Tl2SiSe3 [P-1, no. 2]; MACE-MPA-0 (machine-learned potential); ΔE_f: -0.50 eV/atom
Ni2Cu3Al3 [P-62m, no. 189]; DFT (LDA) (remark: doubtful: it includes the strain energy of another functional's geometry); ΔE_f: -0.37 eV/atom
barium titanate (BaTiO3) [C2221, no. 20], magnesium dopant on a barium site (site 1 of 2), sublattice concentration 1/6; DFT-PBEsol; substitutional energy: 2.35 eV
Ag6Al [R-3], (11-20) surface, 11.3 Å film; DFT-PBEsol; surface formation energy: 1.19 J/m²
Pd2Ag7 [P-62m, no. 189], neutral palladium-site vacancy, 27-atom supercell, Ag-rich conditions; hybrid DFT (HSE06) (remark: doubtful: it includes the strain energy of another functional's geometry); formation energy E_f: 0.61 eV
SrGe2 [R-3m], (11-20) surface, 4.1 Å film; DFT (LDA); workfunction: 3.45 eV
silver tricyanomethanide (AgC4N3) [Ima2, no. 46]; DFT (r2SCAN); computed largest eigenvalue gap in the neighborhood of the Fermi level: 3.695 eV; computed E_LUMO − E_HOMO: 3.695 eV
ordered Ga0.25Al0.75P0.75As0.25 [P3m1, no. 156], (11-20) surface, 7.8 Å slab; DFT-PBEsol; ionization energy: 5.71 eV
MgCd4S5 [I-4]; DFT-PBEsol; bulk modulus B: 61 GPa
ordered InP0.25As0.75 [Cm, no. 8], (010) surface, 6.4 Å slab; DFT (LDA); computed bandgap: 0.51 eV
Y3AlSe2 [Immm], (001) surface, 19.0 Å film; hybrid DFT (HSE06) (remark: doubtful: it includes the strain energy of another functional's geometry); surface formation energy: 1.01 J/m²
ordered Sn0.25Si0.25Ge0.5 [Amm2, no. 38], antimony dopant on a silicon site, sublattice concentration 1/8; DFT (r2SCAN) (remark: doubtful); substitutional energy: 0.57 eV